Calculated properties

crystal  symmetry  system  theory  computed band gap [eV]  experimental value
C2N2S2  Fdd2  -  r²SCAN+D4  3.12  -
Sr4HgS5  C2/m  no spin  r2SCAN  3.00  -
CInNi3  Pm-3m, #221  -  r2SCAN  0.00  -
Ba2F5Rb  C2/c, #15  -  HSE06  7.21  -
PaBeGe  P63/mmc  -  r2SCAN  0.00  -
AgCu2F6Tl  P4/nbm, #125  -  r2SCAN  1.31  -
spinel cadmium indium selenide  -  -  HSE06  1.14  CdIn2Se4 (phase not stated): band gap 1.55 eV (298 K)
NiBSe  P213  -  PBE  0.00  -